Compound	Symmetry	Method	Remark	Bulk elastic modulus [GPa]
ZrMoSe4	P-6m2	GFN1-xTB (tight binding)	doubtful: it relaxed to a cell whose proportions differ from the given one's by over 8%	45
Zn5Cu3	P4/mmm, tetragonal	PET-OMAD-S (machine-learned potential)	doubtful: it relaxed to a cell whose proportions differ from the given one's by over 8%	113
Pt8Cu	I4/mmm, tetragonal	EAM (force field)	-	280
Ce2Fe3CoP4	C222, orthorhombic	PBEsol	-	128